Calculated properties

Crystal & Symmetry & Case & Theory & Remark & Result \\
\hline
WMoSe₂Te₂ & P6̄m2 & ε_biax = -1.2% in the (0001) plane & PBEsol0 & doubtful: it includes the strain energy of another functional's geometry & total energy per atom referenced to zero strain 0.012 meV per atom \\
RbYOTe & Pmm2 & ε_biax = -1.5% in the (001) plane & PBE & - & total energy per atom referenced to zero strain 1.758 meV per atom; mean in-plane stress σ∥ (positive = tensile) -0.563 GPa \\
FeRhGe & P-62m & +6.75% shear strain between [11-20] and [1-100] & PET-OMat-S (machine-learned potential) & - & total energy per atom referenced to zero strain 9.196 meV per atom; σ_shear 3.017 GPa \\
ScSnGeSbSe5 & P3m1 & -1% biaxial strain in the (0001) plane & optB88-vdW & doubtful: it includes the strain energy of another functional's geometry & total energy per atom referenced to zero strain 1.360 meV per atom \\
hexagonal BN & - & uniaxial strain ∥ [0001]: -0.75% & rev-vdW-DF2 & - & total energy per atom referenced to zero strain 0.138 meV per atom; longitudinal stress in uniaxial tension (+) or compression (−) -0.285 GPa \\
high-temperature clinoenstatite (MgSiO₃) & C2/c & ε_biax = -1.5% in the (001) plane & PW91 & - & total energy per atom referenced to zero strain 3.451 meV per atom; mean in-plane stress σ∥ (positive = tensile) -2.825 GPa \\
AgCuSe & Cmcm & +1.8% [001]/[100] shear strain & MACE-MPA-0+D3(BJ) (machine-learned potential) & - & total energy per atom referenced to zero strain 0.349 meV per atom; σ_shear 0.323 GPa \\
zinc-blende InSb & F-43m & -1% uniaxial strain along [111] & r²SCAN & - & total energy per atom referenced to zero strain 0.719 meV per atom; longitudinal stress in uniaxial tension (+) or compression (−) -0.680 GPa \\
Ba₃Ti₂SnO₉ & Cmmm & uniaxial strain ∥ [100]: +2.4% & rigid-ion Morse (force field) & - & total energy per atom referenced to zero strain 5.454 meV per atom; longitudinal stress in uniaxial tension (+) or compression (−) 5.418 GPa \\
AlBN₂ & Pmc2₁ & uniaxial strain ∥ [100]: +2% & PBEsol & - & total energy per atom referenced to zero strain 4.303 meV per atom; longitudinal stress in uniaxial tension (+) or compression (−) 8.599 GPa \\
Ru4GeSi3 & R3 & -3% biaxial strain in the (0001) plane & PBEsol & - & total energy per atom referenced to zero strain 35.75 meV per atom; mean in-plane stress σ∥ (positive = tensile) -14.53 GPa \\
Li₄NbO₄ & I4/m & uniaxial strain ∥ [100]: -1.5% & PBEsol & - & total energy per atom referenced to zero strain 0.648 meV per atom; longitudinal stress in uniaxial tension (+) or compression (−) -1.127 GPa \\
Ba₂ZrPbO₆ & Fm3̄m & ε_biax = -3% in the (001) plane & PBEsol & - & total energy per atom referenced to zero strain 29.07 meV per atom; mean in-plane stress σ∥ (positive = tensile) -10.83 GPa \\
Cd₂AsCl & P3m1 & ε_biax = -1.2% in the (0001) plane & PW91 & - & total energy per atom referenced to zero strain 2.459 meV per atom; mean in-plane stress σ∥ (positive = tensile) -0.937 GPa \\
In₇AlN₈ & Pm & ε_biax = +0.5% in the (001) plane & PET-OMAD-S (machine-learned potential) & - & total energy per atom referenced to zero strain 0.571 meV per atom; mean in-plane stress σ∥ (positive = tensile) 1.247 GPa \\
SnSi₂C₃ & I4̄m2 & ε_biax = +1.2% in the (001) plane & MACE-MPA-0+D3(BJ) (machine-learned potential) & - & total energy per atom referenced to zero strain 2.866 meV per atom; mean in-plane stress σ∥ (positive = tensile) 3.151 GPa \\
ε-FeSi-type NiSi & - & uniaxial strain ∥ [001]: +2% & PET-OMat-S (machine-learned potential) & - & total energy per atom referenced to zero strain 1.171 meV per atom; longitudinal stress in uniaxial tension (+) or compression (−) 1.493 GPa \\
ZrTiSi4 & F222 & +0.8% biaxial strain in the (010) plane & PET-OMat-S (machine-learned potential) & - & total energy per atom referenced to zero strain 2.173 meV per atom; mean in-plane stress σ∥ (positive = tensile) 2.708 GPa \\
zinc-blende CdTe & F4̄3m & ε_biax = +0.5% in the (110) plane & PET-OMAD-S (machine-learned potential) & - & total energy per atom referenced to zero strain 0.360 meV per atom; mean in-plane stress σ∥ (positive = tensile) 0.333 GPa \\
BaTeSe & Fmmm & (010) in-plane biaxial strain of +1%, no out-of-plane cell relaxation & vdW-DF & - & total energy per atom referenced to zero strain 1.915 meV per atom; mean in-plane stress σ∥ (positive = tensile) 0.782 GPa \\
NiCu2Zn & P4/mmm & -0.8% uniaxial strain along [110] & CHGNet 0.3.0 (machine-learned potential) & - & total energy per atom referenced to zero strain 0.301 meV per atom; longitudinal stress in uniaxial tension (+) or compression (−) -1.071 GPa \\
NiAgCu2 & P21/m & -3% biaxial strain in the (010) plane & EAM (force field) & - & total energy per atom referenced to zero strain 12.22 meV per atom; mean in-plane stress σ∥ (positive = tensile) -4.762 GPa \\
h-ScN & - & uniaxial strain ∥ [0001]: -1% & WC & doubtful: it includes the strain energy of another functional's geometry & total energy per atom referenced to zero strain 1.587 meV per atom \\
CuC₅N₃H₄S & P2₁ & ε_biax = -1% in the (001) plane & PBE+D3(BJ) & - & total energy per atom referenced to zero strain 0.317 meV per atom; mean in-plane stress σ∥ (positive = tensile) -0.342 GPa \\
WSSe & - & sheet, +3% biaxial strain in its plane & MACE-MPA-0 (machine-learned potential) & - & total energy per atom referenced to zero strain 22.73 meV per atom; mean in-plane 2D stress (positive = tensile) 3.772 N/m \\
CoNiCu₂ & P4mm & (001) in-plane biaxial strain of -3.6%, no out-of-plane cell relaxation & PET-OMat-S (machine-learned potential) & - & total energy per atom referenced to zero strain 37.53 meV per atom; mean in-plane stress σ∥ (positive = tensile) -16.34 GPa \\
Sr₂HfZrO₆ & P4/mcc & (001) in-plane biaxial strain of +1.5%, no out-of-plane cell relaxation & SevenNet-l3i5 (machine-learned potential) & - & total energy per atom referenced to zero strain 6.309 meV per atom; mean in-plane stress σ∥ (positive = tensile) 4.614 GPa \\
GeSi₂ & Cm & ε_biax = +0.75% in the (001) plane & PBEsol & - & total energy per atom referenced to zero strain 1.143 meV per atom; mean in-plane stress σ∥ (positive = tensile) 1.185 GPa \\
Al₂SeS & - & atomically thin sheet, biaxially strained in plane by +6% & PBEsol & - & total energy per atom referenced to zero strain 56.95 meV per atom; mean in-plane 2D stress (positive = tensile) 4.720 N/m \\
GaAlBi₂ & P3m1 & (0001) in-plane biaxial strain of +3%, no out-of-plane cell relaxation & PET-OMAD-S (machine-learned potential) & - & total energy per atom referenced to zero strain 16.58 meV per atom; mean in-plane stress σ∥ (positive = tensile) 2.571 GPa \\
Li₆ZnO₄ & P4₂/nmc & ε_biax = +1% in the (001) plane & PET-OMAD-S (machine-learned potential) & - & total energy per atom referenced to zero strain 1.107 meV per atom; mean in-plane stress σ∥ (positive = tensile) 1.977 GPa \\
InGaPAs & R3m & ε_biax = -2.4% in the (0001) plane & PET-MAD-S 1.6 (machine-learned potential) & - & total energy per atom referenced to zero strain 12.03 meV per atom; mean in-plane stress σ∥ (positive = tensile) -3.413 GPa \\